Within PBEsol with the coupling to phonons, LiMgRhSn (F-43m) is found to have an electronic specific heat coefficient γ of 5.17 mJ/(mol K²).